| formula | space group | case | functional | result |
|---|---|---|---|---|
| Se5S | C2 | temperature: 600, bands: hse06, carriers: holes, doping: 19 | strained cells' stresses (r2SCAN+D4) | longitudinal modulus used as AMSET input 30 GPa |
| Ca4Ta2O9 | P-3c1 | - | DFT (r2SCAN) | bulk modulus 128 GPa |
| Ba15SrBi8Al8O48 | F-43m | - | DFT (r2SCAN) | bulk modulus 147 GPa |
| Ti4CAs3 | P63/mmc | - | DFT (r2SCAN) | total magnetic moment per atom 0.20 μ_B/atom |